DFT results

formula, case, method, remark, initial-state In 1s binding-energy shift (relative to its element's mean in the defect-free film) [eV], initial-state In 1s binding-energy shift (relative to the same atom without the defect) [eV]
amorphous InGaZnO4, "In atom (bonded to 6 O; 2.42 Å from the defect) at interstitial H (charge -1; as a hydroxyl; nearest metals Zn at 2.3 Å, In at 2.4 Å, Zn at 2.4 Å, Zn at 2.5 Å and Zn at 2.8 Å)", r2SCAN, "not checked against measurements; a learned potential made the glass; it may ionize in a larger cell; metals trap two of the electrons, and in HSE06 such forms are almost never as stable as charge +1; includes a lasting rearrangement of the glass; without the cell's charged background, about 0.2 eV higher per unit of positive charge; with the core hole its sign may differ", -0.22, 0.34